DFT results

crystal	symmetry	method	result
hexagonal Ca5 Cd1 Sn3	P63/mcm, hexagonal	DFT-r2SCAN	net magnetic moment μ 0.00 μB per atom
rhombohedral Co7 Fe4 Mn4 Si5	R3m, rhombohedral	DFT-r2SCAN	enthalpy of formation -0.39 eV atom⁻¹